Computed values

HSE run on wurtzite gallium mononitride, pair made of Fe substituting for Ga and interstitial N, charge +2, spin 2, about C1 symmetry, nucleus: Ga with 4 N at 1.93 to 1.97 Å, 3.19 Å from the atom with the most spin (remark: may be spin-contaminated; the isotropic part lacks core polarization) finished: principal value of A(⁶⁹Ga) closest to zero = 6.76 MHz, middle principal value of A(⁶⁹Ga) by magnitude = 7.53 MHz, principal value of A(⁶⁹Ga) with the greatest magnitude = 10.9 MHz
HSE run on α-quartz SiO2 in P3221, Hf on Si's site next to interstitial Cu, charge 0, spin 1/2, about C1 symmetry, nucleus: O with 2 Si at 1.63 to 1.64 Å and 1 Cu at 2.17 Å, 2.17 Å from the atom with the most spin (remark: this charge is never the stable one) finished: isotropic ¹⁷O HFCC = -25.4 MHz, ¹⁷O anisotropic HFCC A_aniso (A∥ = A_iso + 2A_aniso) = -2.09 MHz, ¹⁷O quadrupolar coupling constant CQ = -5.15 MHz, asymmetry parameter η = 0.59, spin density integrated over the atom's Voronoi cell = 0.019 electrons, net s-electron spin within the atom's projector augmented-wave sphere = 0.003 electrons
PBEsol ΔSCF on r²SCAN+rVV10 geometries run on hydroxylated m-ZrO2(-111) slab with 4.5 bridge-bonded OH per nm² of surface, Br atom (bonded to H, and to Zr of the surface) of intact adsorbed HBr, surface concentration Γ = 0.75 nm⁻² (remark: its lab check passed, but had no case like this; at best metastable, as a reacted form is lower) finished: Br 3d5/2 BE (vs. E_vac of the adsorbate-free surface, one-point calibration to experiment) = 76.29 eV
PBEsol at r²SCAN's lattice run on hafnium(IV) oxide in Pca21, pair made of Sr substituting for Hf and the H interstitial, charge -3, C1 symmetry, local vibrational mode: the 2nd highest of 3 finished: wave number within the harmonic approximation = 1259 1/cm
HSE06-D3(BJ)//r²SCAN+rVV10 run on hydroxylated α-Al2O3(0001) surface with 15.3 nm⁻² of bridging OH, reaction O-H* + SiH3Cl → O-SiH3* + HCl (first ligand exchange), periodic cell with a 1.37 nm² cross section finished: theoretical HOMO–LUMO gap of the thin slab before reaction (including surface states) = 5.65 eV, highest occupied orbital energy E_HOMO of the unreacted slab (vacuum level at zero) = -6.32 eV, slab LUMO energy relative to vacuum before the reaction step = -0.67 eV, theoretical energy gap of the reacted thin slab including surface states once any gaseous product has left = 5.78 eV, E_HOMO − E_vac of the slab after the reaction step with any gaseous product removed = -6.55 eV, E_LUMO of the reacted slab vs. vacuum (any gas-phase product removed) = -0.77 eV
r²SCAN+rVV10 run on Ge(100)-2×1 saturated with one SH and one H per dimer (SH groups aligned on one side of the row), band of the S-H stretch of weakly hydrogen-bonded SH bonded to Ge (one mode per cell) at the reacting site before the step S-H* + HfCl4 → S-HfCl3* + HCl, lateral cell size 1.3 nm² finished: wave number (harmonic) = 2572 1/cm, harmonic frequency with H replaced by D = 1848 1/cm
r²SCAN run on amorphous In-Zn oxide (In:Zn = 1:1), O atom (bonded to 2 In and 2 Zn; 2.68 Å from the defect) at an O vacancy holding two H (charge +2; as one H on metal and a hydroxyl; the missing O was bonded to 2 In and 2 Zn; nearest metals Zn at 1.9 Å, In at 2.1 Å, Zn at 2.6 Å, In at 3.0 Å and In at 3.6 Å) (remark: such values missed their lab check; a learned potential made the glass) finished: ¹⁷O quadrupole coupling constant (C_Q) = 2.13 MHz, electric field gradient asymmetry parameter = 0.62
HSE run on ordered Hf0.5Zr0.5O2 in P-1, Zn substituting for Hf, ordered compound, μi set to the pure elements (remark: a hybrid suits this metal reservoir poorly; not checked against measurements) finished: formation energy (EF = Eg/2) = 7.73 eV, preferred defect charge q with the electron chemical potential at mid-gap = -2 e, defect formation energy at the valence band maximum (q = 0) = 10.44 eV, defect formation energy at the valence band maximum (q = -2) = 13.18 eV